Simulation summary

PdSO3 (P21/m), electrons by r²SCAN + spin-orbit coupling (remark: The undoped crystal's own electrons and holes change the coefficient by 10 μV/K or more up to 10¹⁸ per cm³ at 900 K, and the second set's often at heavier doping and lower temperature too. Those values hang on the gap, and on giving electrons and holes the same relaxation time. r2SCAN usually makes a gap too narrow. HSE06 gives these bands a gap of 2.38 eV) -> Seebeck coefficient at 300 K (doping 1e+18 per cm³) -532 μV/K, Seebeck coefficient at 300 K (doping 1e+19 per cm³) -335 μV/K, Seebeck coefficient at 300 K (doping 1e+20 per cm³) -146 μV/K, Seebeck coefficient at 300 K (doping 1e+21 per cm³) -34 μV/K
orthorhombic Ta2CaO6, electron carriers by r²SCAN + spin-orbit coupling -> Seebeck coefficient at 300 K (doping 1e+18 per cm³) -597 μV/K, Seebeck coefficient at 300 K (doping 1e+19 per cm³) -399 μV/K, Seebeck coefficient at 300 K (doping 1e+20 per cm³) -211 μV/K, Seebeck coefficient at 300 K (doping 1e+21 per cm³) -78 μV/K
PtAsP (P213, cubic), hole transport by HSE06 + spin-orbit coupling -> Seebeck coefficient at 300 K (doping 1e+18 per cm³) 492 μV/K, Seebeck coefficient at 300 K (doping 1e+19 per cm³) 299 μV/K, Seebeck coefficient at 300 K (doping 1e+20 per cm³) 140 μV/K, Seebeck coefficient at 300 K (doping 1e+21 per cm³) 40 μV/K
Ba3SeS2 (P-3m1, trigonal), hole transport by HSE06 + spin-orbit coupling -> Seebeck coefficient at 300 K (doping 1e+18 per cm³) 529 μV/K, Seebeck coefficient at 300 K (doping 1e+19 per cm³) 337 μV/K, Seebeck coefficient at 300 K (doping 1e+20 per cm³) 174 μV/K, Seebeck coefficient at 300 K (doping 1e+21 per cm³) 89 μV/K
Sc2S3 (C2/c), electrons by r²SCAN + spin-orbit coupling -> Seebeck coefficient at 300 K (doping 1e+18 per cm³) -445 μV/K, Seebeck coefficient at 300 K (doping 1e+19 per cm³) -256 μV/K, Seebeck coefficient at 300 K (doping 1e+20 per cm³) -130 μV/K, Seebeck coefficient at 300 K (doping 1e+21 per cm³) -42 μV/K
B1 CaO, hole transport by r²SCAN + spin-orbit coupling -> Seebeck coefficient at 300 K (doping 1e+18 per cm³) 645 μV/K, Seebeck coefficient at 300 K (doping 1e+19 per cm³) 448 μV/K, Seebeck coefficient at 300 K (doping 1e+20 per cm³) 259 μV/K, Seebeck coefficient at 300 K (doping 1e+21 per cm³) 103 μV/K
AuKSe2 (P4/mbm, tetragonal), electron carriers by r²SCAN + spin-orbit coupling (remark: The undoped crystal's own electrons and holes change the coefficient by 10 μV/K or more up to 10¹⁹ per cm³ at 900 K, and the second set's often at heavier doping and lower temperature too. Those values hang on the gap, and on giving electrons and holes the same relaxation time. r2SCAN usually makes a gap too narrow. HSE06 gives these bands a gap of 1.60 eV) -> Seebeck coefficient at 300 K (doping 1e+18 per cm³) -660 μV/K, Seebeck coefficient at 300 K (doping 1e+19 per cm³) -463 μV/K, Seebeck coefficient at 300 K (doping 1e+20 per cm³) -271 μV/K, Seebeck coefficient at 300 K (doping 1e+21 per cm³) -110 μV/K
SnTi4O10 (P-1, triclinic), electron carriers by HSE06 + spin-orbit coupling -> Seebeck coefficient at 300 K (doping 1e+18 per cm³) -562 μV/K, Seebeck coefficient at 300 K (doping 1e+19 per cm³) -366 μV/K, Seebeck coefficient at 300 K (doping 1e+20 per cm³) -185 μV/K, Seebeck coefficient at 300 K (doping 1e+21 per cm³) -75 μV/K
AgGaP2S6 (C2), electrons by r²SCAN + spin-orbit coupling -> Seebeck coefficient at 300 K (doping 1e+18 per cm³) -377 μV/K, Seebeck coefficient at 300 K (doping 1e+19 per cm³) -190 μV/K, Seebeck coefficient at 300 K (doping 1e+20 per cm³) -61 μV/K, Seebeck coefficient at 300 K (doping 1e+21 per cm³) -53 μV/K
ZnBaAsF (P4/nmm, tetragonal), electron carriers by HSE06 + spin-orbit coupling -> Seebeck coefficient at 300 K (doping 1e+18 per cm³) -371 μV/K, Seebeck coefficient at 300 K (doping 1e+19 per cm³) -185 μV/K, Seebeck coefficient at 300 K (doping 1e+20 per cm³) -50 μV/K
MgCaLiSiN3 (C2/m, monoclinic), hole transport by HSE06 + spin-orbit coupling -> Seebeck coefficient at 300 K (doping 1e+18 per cm³) 547 μV/K, Seebeck coefficient at 300 K (doping 1e+19 per cm³) 350 μV/K, Seebeck coefficient at 300 K (doping 1e+20 per cm³) 167 μV/K, Seebeck coefficient at 300 K (doping 1e+21 per cm³) 53 μV/K
Ga7Pd3 (Im-3m, cubic), hole transport by HSE06 + spin-orbit coupling -> Seebeck coefficient at 300 K (doping 1e+18 per cm³) 2 μV/K, Seebeck coefficient at 300 K (doping 1e+19 per cm³) 2 μV/K, Seebeck coefficient at 300 K (doping 1e+20 per cm³) 1 μV/K, Seebeck coefficient at 300 K (doping 1e+21 per cm³) 1 μV/K